Computed values

compound; space group; functional; result
ZrCu3Al2; P6/mmm; r²SCAN; "interband ε2 (0.5 eV) 69; interband ε2 (0.75 eV) 47; interband ε2 (1 eV) 35; interband ε2 (1.25 eV) 25; interband ε2 (1.5 eV) 18; interband ε2 (2 eV) 13"
La4C2Br5; Immm; r2SCAN+rVV10; "interband ε2 (0.5 eV) 6.4; interband ε2 (0.75 eV) 0.72; interband ε2 (1 eV) 0.67; interband ε2 (1.25 eV) 1.1; interband ε2 (1.5 eV) 2.3; interband ε2 (2 eV) 3.3"
Sr2Ni2Ag; Immm; r²SCAN; "interband ε2 (0.5 eV) 34; interband ε2 (0.75 eV) 25; interband ε2 (1 eV) 23; interband ε2 (1.25 eV) 22; interband ε2 (1.5 eV) 19; interband ε2 (2 eV) 15"
Ca8Mg2Au; C2/m; r²SCAN; "interband ε2 (0.5 eV) 80; interband ε2 (0.75 eV) 36; interband ε2 (1 eV) 22; interband ε2 (1.25 eV) 14; interband ε2 (1.5 eV) 8.7; interband ε2 (2 eV) 5.6"
Ba2MgAl3Sn4; P-4m2; r²SCAN; "interband ε2 (3 eV) 19; interband ε2 (5 eV) 4.5"
La3Al2Si2; C2/m; r²SCAN; "interband ε2 (3 eV) 15; interband ε2 (5 eV) 8.4"
TiPd4Al3; R-3m; r²SCAN; "interband ε2 (0.5 eV) 88; interband ε2 (0.75 eV) 45; interband ε2 (1 eV) 31; interband ε2 (1.25 eV) 32; interband ε2 (1.5 eV) 23; interband ε2 (2 eV) 18"
Co8Au; I4/mmm; r²SCAN; "interband ε2 (3 eV) 13; interband ε2 (5 eV) 4.4"